- OsIr3Al4 (R-3m), (11-20) surface: r2SCAN surface formation energy 2.5 J m-2
- HfTa4MoAs6(01-11) slab (P3m1): r2SCAN surface formation energy 1.3 J m-2
- AlGe2AsO8(110) slab (Immm): r2SCAN surface formation energy 1.1 J m-2
- Hf2TiNb3O9N3(101) slab (P21): r2SCAN surface formation energy 1.3 J m-2
- LuBN2(100) slab (P21): r2SCAN surface formation energy 1.3 J m-2
- POBr(100) slab (P212121): r2SCAN+rVV10 surface formation energy 0.1 J m-2
- Mn2BeB(111) slab (Amm2): r2SCAN surface formation energy 2.3 J m-2
- Ca3SbO (Pm-3m), (100) surface: r2SCAN surface formation energy 0.2 J m-2
- BeGa2O4 (I-42d), (110) surface: r2SCAN surface formation energy 1.6 J m-2
- ZnGaGeN3(210) slab (Pna21): r2SCAN surface formation energy 1.7 J m-2
- Bi3S4Cl(10-1) slab (P21/m): r2SCAN surface formation energy 0.1 J m-2
- Ti2B2C(10-10) slab (P63/mmc): PBEsol surface formation energy 3.5 J m-2